DFT results

## Sr2CuIrIn4 (Amm2)
r2SCAN meta-GGA results
density of electronic states g(E) within roughly 0.2 eV on either side of the Fermi level: 0.442 states/eV per atom

## CaAu2AgZn2 (P-3m1)
r2SCAN+rVV10 results
density of electronic states g(E) within roughly 0.2 eV on either side of the Fermi level: 0.330 states/eV per atom

## TiRuAl (No. 63)
r2SCAN meta-GGA results
density of electronic states g(E) within roughly 0.2 eV on either side of the Fermi level: 0.590 states/eV per atom
direction-averaged Drude plasma frequency: 4.440 eV
product of resistivity and electron mean free path, averaged over directions: 12.10 10⁻¹⁶ Ω m²

## NiCuIn (No. 216)
r2SCAN meta-GGA results
density of electronic states g(E) within roughly 0.2 eV on either side of the Fermi level: 0.505 states/eV per atom
average Fermi velocity: 7.463 10⁵ m/s
direction-averaged Drude plasma frequency: 7.120 eV
product of resistivity and electron mean free path, averaged over directions: 7.883 10⁻¹⁶ Ω m²

## sodium ozonide (No. 4), uniaxially strained by +0.5% along [001]
HSE06 hybrid DFT results
remark: doubtful: it relaxed to a cell whose proportions differ from the given one's by over 8%
density of electronic states g(E) within roughly 0.2 eV on either side of the Fermi level: 0.510 states/eV per atom
strain-induced change in total energy: 0.048 meV/atom
axial stress under uniaxial loading (tensile positive): 0.151 GPa

## MoRhCu2 (No. 123)
SG4 results
density of electronic states g(E) within roughly 0.2 eV on either side of the Fermi level: 1.177 states/eV per atom
average Fermi velocity: 2.977 10⁵ m/s

## NbZr3N4 (No. 47)
r2SCAN meta-GGA results
density of electronic states g(E) within roughly 0.2 eV on either side of the Fermi level: 0.354 states/eV per atom

## Rh5Pb3 (No. 65)
HSE06 hybrid DFT results
density of electronic states g(E) within roughly 0.2 eV on either side of the Fermi level: 0.424 states/eV per atom

## Li2CdIn (No. 216), cell parameters taken from Li2IrIn
BEEF-vdW results
density of electronic states g(E) within roughly 0.2 eV on either side of the Fermi level: 0.221 states/eV per atom
average Fermi velocity: 11.90 10⁵ m/s

## GeSiC (No. 156)
GGA-PBEsol results
density of electronic states g(E) within roughly 0.2 eV on either side of the Fermi level: 0.208 states/eV per atom

## Ta3Ir (Pm-3n)
DFT-LDA results
density of electronic states g(E) within roughly 0.2 eV on either side of the Fermi level: 0.454 states/eV per atom

## MnCoNiCd (No. 216)
SCAN results
density of electronic states g(E) within roughly 0.2 eV on either side of the Fermi level: 0.690 states/eV per atom
average Fermi velocity: 4.265 10⁵ m/s
spin polarization near E_F: -46.20 %
largest on-site spin moment: 3.756 μ_B